amorphous HfO$_2$, OH-terminated at 6.7 per nm², recoil ejection of Hf from the surface, hafnium at a depth of 4.27 Å from the slab's highest atom, attached through 7 Hf–O bonds, recoiling perpendicularly outward, 0 K, 1.19 nm² cell by r2SCAN+rVV10 on r2SCAN geometries (remark: not checked against measurements; a learned potential made the glass) -> energy cost of removing a neutral hafnium atom with all atomic positions fixed 24.96 eV
surface obtained by adding 1.4 N atoms per nm² to bare Cu(110), recoil ejection of N from the surface, outermost N atom with 5 N-Cu bonds to the surface, recoil along the outward surface normal, 0.72 nm² cell, 0 K by DFT-r2SCAN (remark: this method missed its lab check on differences between elements' cohesive energies) -> energy cost of removing a neutral nitrogen atom with all atomic positions fixed 4.53 eV
Si(111), with one H on each top Si atom, then modified (H replaced by Br: 7.8 per nm²), recoil ejection of SiBr from the surface, kick along the outward normal to the group SiBr as a whole, which has 3 Si-Si bonds to the surface and whose Si lies 2.23 Å below the highest atom, 1.15 nm² cell at 0 K by RPBE on r2SCAN geometries (remark: the same calculation in r2SCAN missed its lab check on differences between elements' cohesive energies) -> energy cost of removing a neutral SiBr group with both fragment and surface held rigid 4.87 eV
Si$_{0.5}$Ge$_{0.5}$(100)-(2×1) with one H on each dimer atom, then O added at 6.5 per nm², recoil ejection of SiHO2 from the surface, kick along the outward normal to the group SiHO2 as a whole with ligands that it shared with its neighbours, which has 1 Si-O, 1 O-Ge and 1 O-Si bonds to the surface and whose Si lies 1.21 Å below the highest atom, 1.22 nm² cell at 0 K by DFT-r2SCAN (remark: not checked against measurements) -> energy cost of removing a neutral SiHO$_2$ group with both fragment and surface held rigid 12.19 eV
chlorine-modified germanium (100) (starting surface: clean, p(2×2) asymmetric dimers, amount added: 12.5 atoms/nm²), recoil ejection of Cl from the surface, PKA: outermost Cl with 1 Cl–Ge bond to the surface, direction: outward normal, cell: 1.28 nm², temperature: 0 K by HSE06 on r2SCAN geometries (remark: the same calculation in r2SCAN missed its lab check on differences between elements' cohesive energies) -> energy cost of removing a neutral chlorine atom with all atomic positions fixed 3.54 eV
surface obtained by adding 3.5 H atoms per nm² to bare W(110), recoil ejection of W from the surface, W pushed directly away from the surface along its normal, 10 W-W and 1 W-H bonds holding it, 1.06 Å beneath the uppermost atom, 0.85 nm² cell at 0 K by RPBE on r2SCAN geometries (remark: the same calculation in r2SCAN missed its lab check on differences between elements' cohesive energies; the free atom's calculated spin isn't the real one's) -> energy cost of removing a neutral tungsten atom with all atomic positions fixed 9.42 eV
adsorbate-free monoclinic ZrO$_2$(001) surface after reconstruction, recoil ejection of Zr from the surface, zirconium at a depth of 0.92 Å from the slab's highest atom, attached through 5 Zr–O bonds, recoiling perpendicularly outward, 0 K, 1.07 nm² cell by PBEsol on r2SCAN geometries (remark: not checked against measurements; the free atom's calculated spin isn't the real one's) -> energy cost of removing a neutral zirconium atom with all atomic positions fixed 22.93 eV
initially clean TiN(100) surface with H added to a coverage of 5.6 × 10¹⁴ cm⁻², recoil ejection of TiH from the surface, kick along the outward normal to the entire TiH group with the ligands it shares with neighbours, 4 Ti–N and 3 H–Ti surface bonds, Ti 2.37 Å beneath the top atom, cell area 0.71 nm², 0 K by PBEsol on r2SCAN geometries (remark: not checked against measurements) -> energy cost of removing a neutral TiH group with both fragment and surface held rigid 10.25 eV
surface obtained by adding 3.1 F atoms per nm² to bare Al(100), recoil ejection of F from the surface, PKA: outermost F with 1 F–Al bond to the surface, direction: outward normal, cell: 1.27 nm², temperature: 0 K by PBEsol on r2SCAN geometries (remark: the same calculation in r2SCAN missed its lab check on differences between elements' cohesive energies) -> energy cost of removing a neutral fluorine atom with all atomic positions fixed 7.24 eV
α-cristobalite SiO$_2$(101), 4.9 nm⁻² F, + 4.9 nm⁻² HF, recoil ejection of HF from the surface, 1.63 nm² cell at 0 K, HF (no covalent bonds to the surface, F 1.21 Å under the highest atom) kicked as a whole along the outward normal by RPBE on r2SCAN geometries (remark: not checked against measurements) -> energy cost of removing a neutral HF group with both fragment and surface held rigid 0.65 eV
F-modified monolayer MoS$_2$ (2.9 F/nm²), recoil ejection of F from the surface, PKA: outermost F with 1 F–Mo bond to the surface, direction: outward normal, cell: 1.40 nm², temperature: 0 K by RPBE on r2SCAN geometries (remark: not checked against measurements) -> energy cost of removing a neutral fluorine atom with all atomic positions fixed 4.75 eV
surface obtained by adding 1.2 S atoms per nm² to bare Mo(110), recoil ejection of S from the surface, outermost S atom with 4 S-Mo bonds to the surface, recoil along the outward surface normal, 0.84 nm² cell, 0 K by DFT-r2SCAN (remark: this method missed its lab check on differences between elements' cohesive energies) -> energy cost of removing a neutral sulfur atom with all atomic positions fixed 6.33 eV